Simulation summary

r2SCAN meta-GGA predicts that K2O12ThW3 [R-3m] has a computed smallest valence-to-conduction band separation at the same k-point of 2.75 eV and a computed band gap with SOC of 2.39 eV.
HSE06 hybrid DFT gives C24H16CoN10Se2 [P-1] a computed smallest valence-to-conduction band separation at the same k-point of 2.87 eV.
GW (G0W0 from r²SCAN) gives palmierite-type Ba3Nb2O8 a computed smallest valence-to-conduction band separation at the same k-point of 6.80 eV, a quasiparticle renormalization factor Z at the VBM of 0.76, a CBM quasiparticle weight Z of 0.85, a computed band gap with SOC of 6.71 eV and a computed minimum direct band gap with spin-orbit coupling of 6.80 eV.
HSE06 hybrid DFT gives MoO6ScW [P-31c] a computed smallest valence-to-conduction band separation at the same k-point of 2.23 eV.
HSE06 hybrid DFT predicts that Ag2PdCr2O6 [C2/m] has a computed smallest valence-to-conduction band separation at the same k-point of 2.77 eV.
HSE06 hybrid DFT gives KRhS3V [P21/m] a computed smallest valence-to-conduction band separation at the same k-point of 1.08 eV.
HSE06 hybrid DFT predicts that Se4Tl2UY [P2/m] has a computed smallest valence-to-conduction band separation at the same k-point of 1.01 eV.
HSE06 hybrid DFT gives CaBiS2Cl [C2/m] a computed smallest valence-to-conduction band separation at the same k-point of 3.07 eV, a computed band gap with SOC of 2.31 eV and a computed minimum direct band gap with spin-orbit coupling of 2.45 eV.